Computed values

r2SCAN+rVV10 gives C<sub>7</sub>H<sub>8</sub>O (No. 4) an electric field gradient (EFG) V<sub>zz</sub> at oxygen nuclei of -16.3 ×10²¹ V/m², an EFG asymmetry (O) of 0.92, a magnitude of C<sub>Q</sub>(O) of 10.1 MHz and a position of the highest-frequency peak in the oxygen NQR spectrum of 2.71 MHz.